Computed values

TlCsO2(11-20) surface (R-3m), film thickness 5.3 Å by WC → γ_surf 0.4 J/m²
In2MnZr2Se6 (C2/m) by DFT-HSE06 → net magnetization 0.5 μ_B/atom
InYb3C (Pm-3m), magnesium-for-indium substitution, 1 in every 8 substituted by BEEF-vdW → substitutional energy 0.8 eV
Hf2Nb2CN2 (Imm2), (100) surface, 11.0 Å film by DFT-HSE06 → work function Φ 2.9 eV